Calculated properties

Compound & Symmetry & Theory & Result \\
\hline
Na6ZnS4 & P63mc & r2SCAN meta-GGA & density ρ 2.363 g/cm^3; mean nearest-neighbour distance 2.577 Å; cell length a 8.866 Å; unit-cell parameter c 6.846 Å; average nearest-neighbor distance for sulfur atoms 2.357 Å \\
NbTiB$_4$ & No. 71 & DFT (PBEsol) & density ρ 5.822 g/cm^3; mean nearest-neighbour distance 1.972 Å; cell length a 3.060 Å; lattice parameter b 5.303 Å; unit-cell parameter c 6.469 Å; mean separation ⟨d⟩ between titanium and its 12 closest neighbors 2.392 Å \\
ZrHf$_3$C$_4$ & No. 221 & r2SCAN meta-GGA & density ρ 11.09 g/cm^3; mean nearest-neighbour distance 2.329 Å; cell length a 4.658 Å; mean separation ⟨d⟩ between hafnium and its 6 closest neighbors 2.329 Å; mean separation ⟨d⟩ between zirconium and its 6 closest neighbors 2.329 Å \\
TaNaKAsO$_6$ & No. 216 & DFT (PBE) & density ρ 6.003 g/cm^3; mean nearest-neighbour distance 2.047 Å; cell length a 7.709 Å; mean separation ⟨d⟩ between sodium and its 3 closest neighbors 2.726 Å; mean separation ⟨d⟩ between potassium and its 3 closest neighbors 2.726 Å \\
Al4SbP3 & P-43m & DFT (PBEsol) & density ρ 2.983 g/cm^3; mean nearest-neighbour distance 2.424 Å; cell length a 5.642 Å; mean separation ⟨d⟩ between phosphorus and its 4 closest neighbors 2.402 Å; mean separation ⟨d⟩ between antimony and its 4 closest neighbors 2.575 Å \\
Sn$_3$ZrO$_8$ & No. 121 & DFT (PBE) & density ρ 6.713 g/cm^3; mean nearest-neighbour distance 2.037 Å; cell length a 5.100 Å; unit-cell parameter c 10.94 Å; mean separation ⟨d⟩ between tin and its 4 closest neighbors 2.038 Å; mean separation ⟨d⟩ between zirconium and its 4 closest neighbors 2.103 Å \\
Ta$_2$LiNaO$_6$ & No. 65 & DFT-LDA & density ρ 7.151 g/cm^3; mean nearest-neighbour distance 2.052 Å; cell length a 7.586 Å; lattice parameter b 7.619 Å; unit-cell parameter c 3.920 Å; mean separation ⟨d⟩ between sodium and its 8 closest neighbors 2.547 Å \\
LiSr$_3$ & No. 225 & DFT (PBEsol) & density ρ 2.459 g/cm^3; mean nearest-neighbour distance 3.897 Å; cell length a 8.999 Å; mean separation ⟨d⟩ between strontium and its 8 closest neighbors 3.897 Å; mean separation ⟨d⟩ between lithium and its 8 closest neighbors 3.897 Å \\
Hg$_2$SnCdTeS$_3$ & No. 139 & DFT (PBEsol) & density ρ 7.796 g/cm^3; mean nearest-neighbour distance 2.761 Å; cell length a 5.650 Å; unit-cell parameter c 22.85 Å; mean separation ⟨d⟩ between tellurium and its 6 closest neighbors 2.884 Å; mean separation ⟨d⟩ between sulfur and its 6 closest neighbors 2.823 Å \\
Al$_8$YLa$_3$ & No. 115 & DFT (PBE) & density ρ 4.543 g/cm^3; mean nearest-neighbour distance 2.995 Å; cell length a 5.715 Å; unit-cell parameter c 8.075 Å; mean separation ⟨d⟩ between yttrium and its 16 closest neighbors 3.372 Å; mean separation ⟨d⟩ between lanthanum and its 16 closest neighbors 3.392 Å \\
SnHfCaSrO$_6$ & No. 82 & DFT (PBEsol) & density ρ 6.665 g/cm^3; mean nearest-neighbour distance 2.145 Å; mean separation ⟨d⟩ between strontium and its 8 closest neighbors 2.708 Å; mean separation ⟨d⟩ between calcium and its 8 closest neighbors 2.633 Å \\
AlGa$_5$P$_2$NAs$_3$ & No. 6 & DFT (PBEsol) & density ρ 4.752 g/cm^3; mean nearest-neighbour distance 2.253 Å; cell length a 6.613 Å; lattice parameter b 3.827 Å; unit-cell parameter c 9.337 Å; lattice parameter β (conventional cell) 90.16 deg \\